Simulation summary

Ga2In2P3As (#35) by r2SCAN → θD^el 342.1 K